Calculated properties

| Compound | Space group | Method | Result |
|---|---|---|---|
| LaCo2GeSb | P4/nmm | PBEsol+SOC | net spin moment 0.13 μ_B/atom |
| AgNi3In | P-1 | GGA-PBEsol | calculated density 9.707 g/cm³; average distance from each atom to its closest neighbor 2.499 Å; unit-cell parameter a 4.667 Å; unit-cell edge length b 4.899 Å; unit cell dimension c 6.598 Å; average distance from the Ni site to its first coordination shell 2.609 Å |
| Mg2Cd5O7 | Imm2 | SOGGA | calculated lowest direct band-gap energy E_dir 0.231 eV |
| RhCo3Ag3Cu | P-4m2 | DFT-LDA | net spin moment 0.71 μ_B/atom |